Simulation summary

compound & symmetry & functional & n-type DOS effective mass [m_0] & electron effective density of states (Nc) at 300 K [cm⁻³] & energy offset of the second conduction band from the first [eV] & hole mass [m_0] & hole density-of-states effective mass [m_0] & effective DOS N$_v$ (T = 300 K) [cm⁻³] \\
\hline
α-gallium oxide hydroxide & Pnma, no. 62 & r²SCAN & 0.31 & 4.4e+18 & 2.20 & 4.4 & 9.2 & 7e+20 \\